Calculated properties

HSE06 hybrid DFT run on MgLaAg2Hg2 [P-3m1] (remark: without LO-TO splitting) finished: ω_max(Γ) = 185 cm-1